Calculated properties

r²SCAN predicts that Ba5TiN4F2 (space group Amm2) has a K/G of 3.05, a longitudinal speed of sound of 4.01 km/s, a transverse speed of sound of 1.92 km/s, a Debye velocity of 2.15 km/s, a Debye characteristic temperature of 232 K and a κ$_L$,min of 0.57 W/mK.